Formula  Case  Theory  Conduction band minimum below the vacuum level [eV]
ferroelectric NaNO2(010) surface  d_slab = 13.5 Å  HSE06@PBE  3.71